Computed values

trigonal LaAu₂AgAl₂ (P-3m1, trigonal), neutral antisite gold on the aluminum sublattice, 24-atom cell, from the pure elements
functional: SevenNet-l3i5 (machine-learned potential)
formation energy: 0.35 eV

trigonal SrCaCu₂P₂ (P-3m1, trigonal), neutral missing calcium atom, 24-atom cell, from the pure elements
functional: r²SCAN+rVV10
formation energy: 3.92 eV

trigonal PtSeTe (P3m1, trigonal), neutral missing selenium atom (site 4 of 4), 36-atom cell, from the pure elements
functional: rVV10
formation energy: 1.68 eV

trigonal La₂Ir (P-3m1, trigonal), neutral interstitial lanthanum, 27-atom cell, La-rich
functional: HSE06
remark: doubtful: it includes the strain energy of another functional's geometry
formation energy: 2.23 eV